- C2H10N2O6P2Zn2 (P21/c), P vacancy, in equilibrium with the phases into which the crystal would decompose: r²SCAN+rVV10 with HSE06 band edges midgap formation energy 7.28 eV
- AgHg2AlTe4 (I-42m), Al(Hg) defect, at the defect's most favorable μ limit: r²SCAN+rVV10 with HSE06 band edges midgap formation energy 0.13 eV